Computed values

trigonal ZnSbAs in P3m1, no. 156, -4.5% equibiaxial strain in (0001); HSE; calculated band gap 0.00 eV
tetragonal Ga2AuRh2MnTi2 in P-4m2, no. 115; HSE12+SOC; calculated band gap 0.00 eV
monoclinic BiAl2Rb2AsH2 in Pm, no. 6, uniaxial ε_[010] = -2.4%, ε⊥ = 0; HSE; calculated band gap 2.04 eV
monoclinic YCO in C2/m, no. 12; HSE; calculated band gap 4.32 eV